Computed values

DFT-r2SCAN gives a (100)-oriented surface of B3N2P [I-4m2] (6.9 Å film) a CBM depth below vacuum of 4.40 eV.
r2SCAN+D3(BJ)-ATM predicts that a (010)-oriented surface of Ba3Zn2P4 [C2/m] (8.6 Å film) has a CBM depth below vacuum of 2.39 eV.
DFT-HSE06 gives a (11-20)-oriented surface of AlSiCN [P3m1] (10.8 Å film) a CBM depth below vacuum of 2.82 eV.
r2SCAN+SOC gives a (010)-oriented surface of scandium sesquitelluride [C2/m] (18.2 Å film) a CBM depth below vacuum of 4.47 eV.
mTASK gives a nanosheet of ordered PtS0.75Se1.25 [Cm] (2 layers) (remark: doubtful) a CBM depth below vacuum of 3.70 eV.
r2SCAN+rVV10 predicts that a sheet of Sc2S2BrI [Pmm2] (1 layer) (remark: doubtful) has a CBM depth below vacuum of 4.26 eV.
HISS gives a (010)-oriented surface of Pb3SeTe2 [C2/c] (13.4 Å film) a CBM depth below vacuum of 3.67 eV.
r2SCAN+D3(BJ) predicts that a nanosheet of LaFI2 [P63/mmc] (1 layer) has a CBM depth below vacuum of 3.67 eV.